First-principles data

Task: estimate the r²SCAN result for monoclinic Ba5CAs2 (space group C2).
Answer: magnetization M 0.00 μB/atom

Q: What does r²SCAN give for trigonal ZrTa2C2 (space group P-3m1)?
A: The ρ is 11.61 g cm⁻³, the energy relative to the most stable decomposition products is 106 meV atom⁻¹, the cohesive energy is 8.08 eV per atom and the total DOS at the Fermi energy is 0.33 per eV per atom.

Task: estimate the rev-vdW-DF2 result for monoclinic LiTiSCl3 (space group P2/m).
Answer: formation energy -1.71 eV per atom

Task: estimate the r²SCAN result for the (001) facet of orthorhombic ZrSnSe3 (space group Pnma).
Answer: specific surface energy 0.08 J/m^2

Q: What does HSE06 give for cubic CoAlB3O7(OH) (space group P-43m)?
A: The calculated direct band gap is 4.69 eV.

Q: What does r²SCAN give for monoclinic Rb3K(BF4)4 (space group Pm)?
A: The ρ is 3.02 g cm⁻³, the energy relative to the most stable decomposition products is 1 meV atom⁻¹ and the cohesive energy is 5.00 eV per atom.

Task: estimate the r²SCAN result for Ag3B2 (space group P-3).
Answer: volume 13.2 Å³ per atom

Task: estimate the r²SCAN+DMFT at 600 K with a fixed double counting result for fluorite-type CoSi2 (space group Fm-3m).
Answer: DMFT magnetic-ion character of the band-edge states (lesser of the two edge values, 0 if there is no gap or a broad band defines it) 0.00 %

Task: estimate the r²SCAN result for KAl2SbO6 (space group P1).
Answer: formation energy -2.51 eV per atom

Q: What does r²SCAN give for rhombohedral U2Co3Al (space group R-3m)?
A: The K0 is 159 GPa.

Task: estimate the r²SCAN+rVV10 result for the (100) facet of tetragonal Y2Rh3AuHg2 (space group P-4m2).
Answer: specific surface energy 1.49 J/m^2

Q: What does HSE06 give for Rb2CrSe2 (space group Immm)?
A: The magnetization M is 0.00 μB/atom.

Task: estimate the HSE06+D3 result for monoclinic Y2CoSnO6 (space group P21/c).
Answer: calculated direct band gap 3.71 eV and ρ 6.41 g cm⁻³

Q: What does r²SCAN+U give for triclinic Co3MnF12 (space group P-1)?
A: The ρ is 4.00 g cm⁻³ and the energy relative to the most stable decomposition products is 2 meV atom⁻¹.

Q: What does r²SCAN give for orthorhombic Nb3N2 (space group Immm)?
A: The formation energy is -1.07 eV per atom.

When BaCuO2 (Im-3m) is measured, the bulk modulus is 114 GPa.
Task: estimate the r²SCAN+U result for orthorhombic BaCuO2 (space group Cmcm).
Answer: K0 89 GPa